Crystal; Symmetry; System; Method; Remark; Result
Al2GaB2N5; Cm; uniaxial [001] strain of +1%; SevenNet-l3i5 (machine-learned potential); -; "elastic strain energy 0.786 meV atom⁻¹; uniaxial stress (tension positive) 2.885 GPa"
Ni3Fe2Mn; P4/mmm; +1% (001) biaxial strain, out-of-plane dimension fixed; PBE; doubtful; "elastic strain energy -1.298 meV atom⁻¹; direction-averaged in-plane stress σ_ip (positive for tension) -2.021 GPa"
berthierite (FeSb2S4); -; -2.4% uniaxial deformation along [100], cell otherwise fixed; PET-OMat-S (machine-learned potential); -; "elastic strain energy 2.407 meV atom⁻¹; uniaxial stress (tension positive) -1.612 GPa"
MnIr; P4/mmm; uniaxial [110] strain of -3%; MACE-MPA-0 (machine-learned potential); -; "elastic strain energy 7.371 meV atom⁻¹; uniaxial stress (tension positive) -5.903 GPa"